Calculated properties

## hafnium silicate (HfSiO4) (I41/amd), silicon-on-hafnium antisite complexed with a silicon-on-hafnium antisite (Si_Hf–Si_Hf), charge 0
r2SCAN results
remark: such values missed their lab check
initial-state ΔEB(O 1s) w.r.t. perfect crystal (avg. of 2 atoms at r = 3.7 Å from defect center, higher-valued of 2 site types at this r): 0.86 eV

## cubic yttrium oxide, aluminum substitutional on yttrium complexed with a fluorine substitutional on oxygen (Al_Y–F_O), charge -1, on the Y site with 6 O at 2.25 to 2.33 Å
r2SCAN results
remark: such values missed their lab check
initial-state O 1s core-level shift (CLS, binding-energy scale) from pristine bulk for one atom in the shell 3.8 Å from the defect center, higher in value of the shell's 2 site classes: -0.08 eV
initial-state ΔBE(O 1s) vs. defect-free crystal (single atom at r = 4.1 Å from defect center): -0.10 eV
initial-state ΔBE(O 1s) vs. defect-free crystal (single atom at r = 4.8 Å from defect center): -0.35 eV
initial-state ΔBE(O 1s) vs. defect-free crystal (single atom at r = 4.9 Å from defect center): -0.36 eV
initial-state ΔBE(O 1s) vs. defect-free crystal (single atom at r = 5.1 Å from defect center): -0.39 eV

## ordered Hf0.5Zr0.5O2 (Pc), magnesium substitutional on hafnium complexed with a tantalum substitutional on hafnium (Mg_Hf–Ta_Hf), polar orthorhombic phase, Hf and Zr in alternate (001) planes, charge -1
r2SCAN results
remark: such values missed their lab check
initial-state ΔBE(O 1s) vs. defect-free crystal (single atom at r = 0.9 Å from defect center): 0.26 eV
initial-state ΔBE(O 1s) vs. defect-free crystal (single atom at r = 2.1 Å from defect center): -0.52 eV
initial-state ΔBE(O 1s) vs. defect-free crystal (single atom at r = 2.4 Å from defect center): -0.58 eV
initial-state ΔBE(O 1s) vs. defect-free crystal (single atom at r = 2.5 Å from defect center): 0.18 eV
initial-state ΔBE(O 1s) vs. defect-free crystal (single atom at r = 2.6 Å from defect center): 0.19 eV
initial-state ΔBE(O 1s) vs. defect-free crystal (single atom at r = 2.7 Å from defect center): -0.03 eV

## monoclinic gallium oxide, hafnium substitutional on gallium complexed with an oxygen interstitial (Hf_Ga–O_i), charge +1, on the Ga site with 6 O at 1.94 to 2.07 Å and the O site with 3 Ga at 1.84 to 1.94 Å
r2SCAN results
remark: such values missed their lab check
O 1s binding energy shift from the defect-free crystal in the initial-state approximation, for one atom 2.9 Å from the defect centre (lower value of 2 site types at this distance): 0.29 eV
initial-state O 1s core-level shift (CLS, binding-energy scale) from pristine bulk for one atom in the shell 2.9 Å from the defect center, higher in value of the shell's 2 site classes: 0.57 eV
initial-state ΔBE(O 1s) vs. defect-free crystal (single atom at r = 3.1 Å from defect center): 0.42 eV
O 1s binding energy shift from the defect-free crystal in the initial-state approximation, for one atom 3.7 Å from the defect centre (lower value of 2 site types at this distance): 0.25 eV
initial-state O 1s core-level shift (CLS, binding-energy scale) from pristine bulk for one atom in the shell 3.7 Å from the defect center, higher in value of the shell's 2 site classes: 0.39 eV
initial-state ΔBE(O 1s) vs. defect-free crystal (single atom at r = 4.8 Å from defect center): 0.49 eV

## monoclinic ZrO2 (P21/c), Sc on Zr's site next to a vacancy of O, charge +1, on the O site with 3 Zr at 2.05 to 2.16 Å
r2SCAN results
remark: such values missed their lab check
initial-state ΔBE(O 1s) vs. defect-free crystal (single atom at r = 4.6 Å from defect center): 0.39 eV
initial-state ΔBE(O 1s) vs. defect-free crystal (single atom at r = 5.2 Å from defect center): 0.57 eV

## rhombohedral lanthanum aluminate (R-3c), nitrogen substitutional on oxygen complexed with a lanthanum vacancy (N_O–V_La), charge +2
r2SCAN results
remark: such values missed their lab check
initial-state ΔBE(O 1s) vs. defect-free crystal (single atom at r = 3.3 Å from defect center): -0.23 eV
initial-state ΔBE(O 1s) vs. defect-free crystal (single atom at r = 3.6 Å from defect center): 0.04 eV
O 1s binding energy shift from the defect-free crystal in the initial-state approximation, for one atom 3.8 Å from the defect centre (lower value of 2 site types at this distance): 0.46 eV
initial-state O 1s core-level shift (CLS, binding-energy scale) from pristine bulk for one atom in the shell 3.8 Å from the defect center, higher in value of the shell's 2 site classes: 0.53 eV
initial-state ΔBE(O 1s) vs. defect-free crystal (single atom at r = 3.9 Å from defect center): 0.36 eV
initial-state ΔBE(O 1s) vs. defect-free crystal (single atom at r = 4.1 Å from defect center): 0.37 eV

## baddeleyite-type hafnium oxide, lutetium substitutional on hafnium complexed with an oxygen vacancy (Lu_Hf–V_O), charge -1, on the O site with 4 Hf at 2.14 to 2.25 Å
r2SCAN results
remark: such values missed their lab check
initial-state ΔBE(O 1s) vs. defect-free crystal (single atom at r = 2.2 Å from defect center): -0.31 eV
initial-state ΔBE(O 1s) vs. defect-free crystal (single atom at r = 2.3 Å from defect center): -0.24 eV
initial-state ΔBE(O 1s) vs. defect-free crystal (single atom at r = 2.4 Å from defect center): -0.51 eV
initial-state ΔBE(O 1s) vs. defect-free crystal (single atom at r = 2.8 Å from defect center): -0.60 eV
initial-state ΔBE(O 1s) vs. defect-free crystal (single atom at r = 2.9 Å from defect center): -0.43 eV
initial-state ΔBE(O 1s) vs. defect-free crystal (single atom at r = 3.1 Å from defect center): -0.14 eV

## hexagonal lanthanum oxide (P-3m1), aluminum substitutional on lanthanum complexed with an oxygen vacancy (Al_La–V_O), charge +2, on the O site with 6 La at 2.73 Å and the O site with 4 La at 2.37 to 2.45 Å
r2SCAN results
remark: such values missed their lab check
initial-state ΔBE(O 1s) vs. defect-free crystal (single atom at r = 1.5 Å from defect center): 0.17 eV
initial-state ΔBE(O 1s) vs. defect-free crystal (single atom at r = 2.4 Å from defect center): 0.26 eV
initial-state ΔBE(O 1s) vs. defect-free crystal (single atom at r = 3.2 Å from defect center): 0.27 eV
initial-state ΔBE(O 1s) vs. defect-free crystal (single atom at r = 3.8 Å from defect center): 0.23 eV
initial-state ΔBE(O 1s) vs. defect-free crystal (single atom at r = 4.3 Å from defect center): 0.37 eV
initial-state ΔBE(O 1s) vs. defect-free crystal (single atom at r = 4.7 Å from defect center): 0.26 eV

## alpha-quartz silica, aluminum substitutional on silicon complexed with the sodium interstitial (Al_Si–Na_i), charge 0
r2SCAN results
remark: such values missed their lab check
initial-state ΔBE(O 1s) vs. defect-free crystal (single atom at r = 1.4 Å from defect center): -0.86 eV
initial-state ΔBE(O 1s) vs. defect-free crystal (single atom at r = 1.5 Å from defect center): -0.81 eV
initial-state ΔBE(O 1s) vs. defect-free crystal (single atom at r = 2.6 Å from defect center): -1.30 eV
initial-state ΔBE(Si 2p) vs. defect-free crystal (single atom at r = 2.7 Å from defect center): -0.29 eV
initial-state ΔBE(Si 2p) vs. defect-free crystal (single atom at r = 2.8 Å from defect center): -0.28 eV
initial-state ΔBE(O 1s) vs. defect-free crystal (single atom at r = 2.9 Å from defect center): -1.29 eV

## alpha-alumina, chlorine substitutional on oxygen complexed with an yttrium substitutional on aluminum (Cl_O–Y_Al), charge +1
r2SCAN results
remark: such values missed their lab check
O 1s binding energy shift from the defect-free crystal in the initial-state approximation, for one atom 3.4 Å from the defect centre (lower value of 2 site types at this distance): 0.38 eV
initial-state O 1s core-level shift (CLS, binding-energy scale) from pristine bulk for one atom in the shell 3.4 Å from the defect center, higher in value of the shell's 2 site classes: 0.67 eV
initial-state ΔBE(O 1s) vs. defect-free crystal (single atom at r = 3.5 Å from defect center): 0.36 eV
initial-state ΔBE(O 1s) vs. defect-free crystal (single atom at r = 3.7 Å from defect center): 0.44 eV
initial-state ΔBE(O 1s) vs. defect-free crystal (single atom at r = 3.8 Å from defect center): 0.62 eV
initial-state ΔBE(O 1s) vs. defect-free crystal (single atom at r = 3.9 Å from defect center): 0.59 eV

## quartz-type germanium dioxide, phosphorus substitutional on germanium complexed with a germanium vacancy (P_Ge–V_Ge), charge -1
r2SCAN results
remark: such values missed their lab check
initial-state ΔBE(O 1s) vs. defect-free crystal (single atom at r = 1.3 Å from defect center): 0.67 eV
initial-state ΔBE(O 1s) vs. defect-free crystal (single atom at r = 1.6 Å from defect center): -2.56 eV
initial-state ΔBE(O 1s) vs. defect-free crystal (single atom at r = 2.3 Å from defect center): 0.89 eV
initial-state ΔBE(O 1s) vs. defect-free crystal (single atom at r = 2.7 Å from defect center): -1.71 eV
initial-state ΔBE(Ge 2p) vs. defect-free crystal (single atom at r = 2.9 Å from defect center): -0.36 eV
initial-state ΔBE(O 1s) vs. defect-free crystal (single atom at r = 3.1 Å from defect center): -0.61 eV